First-principles data

When S_O (site 1 of 2) in tetragonal Ba2SrFeO6 [I4/m, no. 87] (1 in 24) is calculated with GGA-PBEsol, the electronic DOS in a window of about ±0.4 eV centered on the Fermi energy is 0.527 states/eV per atom, the spin polarisation near the Fermi level is -44.28 %, the net μ_spin per cell is 16 Bohr magnetons and the highest spin magnetic moment among all atomic sites is 2.243 Bohr magnetons.
When a (100) slab of Fe4Pd4Ni5 (about 9 Å thick (on the ordered crystal's own axes)) is calculated with r²SCAN, the electronic DOS in a window of about ±0.2 eV centered on the Fermi energy is 0.594 states/eV per atom, the spin polarisation near the Fermi level is -63.64 % and the highest spin magnetic moment among all atomic sites is 3.399 Bohr magnetons.
We ran r²SCAN on Cr_Pt (site 3 of 3) in tetragonal PtS [P4_2/m, no. 84] (1 in 16) and found that its a-axis length is 6.451 Å, its c lattice constant is 6.650 Å, its average distance from the dopant site to its 4 nearest neighbors is 2.413 Å and its volumetric strain based on volume per atom is 0.540 %.
When P_O (next to 1 Fe and 3 Ti) in orthorhombic FeTi2O5 [Cmcm, no. 63] (1 in 30) is calculated with r²SCAN, the a-axis length is 3.848 Å, the b lattice parameter is 9.736 Å, the c lattice constant is 10.03 Å, the average distance from the dopant site to its 4 nearest neighbors is 2.334 Å and the volumetric strain based on volume per atom is 2.415 %.
We ran optPBE-vdW on the (110) surface of MnAlSi [I4mm] (6.4 Å film) and found that its work function is 4.5 eV.
We ran WC on Ge substituting for Si in Ba2SiSe4 [P21/m] (1 in 4) and found that its calculated widest DOS gap near the Fermi level E_F is 2.093 eV and its calculated E_LUMO − E_HOMO is 2.093 eV.
We ran r²SCAN+rVV10 on Sc6GeSe2S3 [C2/m] and found that its electronic DOS in a window of about ±0.4 eV centered on the Fermi energy is 0.444 states/eV per atom.
We ran r²SCAN on the (101) surface of B11 TiAg (8.1 Å film) and found that its work function is 4.1 eV.